When the dissociation of Al(N(CH3)2)F* into AlF* and N(CH3)2* on Al-terminated γ-TiAl(110) is calculated with r2SCAN+rVV10//rev-vdW-DF2 (remark: the same calculation in rev-vdW-DF2 missed its lab check; the slab's lower magnetic state isn't used), the transition-state energy relative to the adsorbed reactant is 0.99 eV.